Computed values

crystal & space group & case & method & ΔE vs. the undeformed cell [meV per atom] & average in-plane stress (σ$_{xx}$ + σ$_{yy}$)/2 (tensile > 0) [GPa] \\
\hline
WVO$_{4}$ & P2$_{1}$/c, no. 14 & +1.6% biaxial strain in the (010) plane, other dimensions held & PET-OMat-S (machine-learned potential) & 8.266 & 6.971 \\